Computed values

Crystal  System  Theory  Remark  Quadrupole coupling C_Q of ⁷¹Ga [MHz]  Field-gradient asymmetry η
amorphous InGaZnO4 of low density (5.24 g/cm³)  Ga atom (bonded to 4 O at 1.80 to 1.94 Å), defect-free, quenched sample 2  r²SCAN  such values missed their lab check; a learned potential made the glass; the sign means little, as η is near 1  20.5  0.99
a-In–Ga–Zn–O with cation ratio In:Ga:Zn = 1:3:2  Ga atom (neighbours O at 1.82, 1.82 and 1.83 Å; H at 1.69 Å; nearest metal Zn at 2.97 Å; 1.69 Å from the defect) at an O vacancy holding one H (charge +1; as H on metal; the missing O was bonded to 2 In, 1 Ga and 1 Zn; nearest metals Ga at 1.7 Å, In at 2.1 Å, In at 2.6 Å, Zn at 2.6 Å and Ga at 3.7 Å)  HSE06 on r²SCAN geometries  such values missed their lab check; a learned potential made the glass  18.8  0.27